Crystal; Symmetry; Case; Theory; Remark; Result
TiPbBa2O6; #225; point defect Pb(Ba)^0, 30-atom cell, from the pure elements; SevenNet-l3i5 (machine-learned potential); -; formation energy 4.17 eV
Sn2AuLi; #164; (10-10) surface plane, 3.8 Å film; PBEsol; -; "⟨dNN⟩ 2.657 Å; film thickness measured between the outermost atomic centers 1.572 Å; min. internuclear distance 2.655 Å"
ordered In0.5Ga0.5As0.5Sb0.5; #160; point defect Sb(i)^0, 28-atom cell; PBE; -; maximum change in position of a host atom 2.080 Å
Ni4CoSi10; #71; -; PBE; doubtful: the average over energy may be far from the value at the Fermi level itself, and can even change the other way; density of states N(E) averaged over approximately EF ± 0.4 eV 0.238 states/eV per atom
cinnabar (HgS); P3221; (10-10) surface, 4.8 Å film; LDA; doubtful: it includes the strain energy of another functional's geometry; surface formation energy 0.56 J m⁻²
ordered Sn0.5Ge0.5Te; #8; (010) surface plane, 6.4 Å film; r²SCAN; -; electron affinity (EA) 4.16 eV
GaIn5As5Sb; #156; point defect Va(Ga)^0, 48-atom cell; PBEsol; -; maximum atom-resolved spin moment 0.069 μ_B
Pd5InAs; P4/mmm; -; PBE; -; density of states N(E) averaged over approximately EF ± 0.4 eV 0.238 states/eV per atom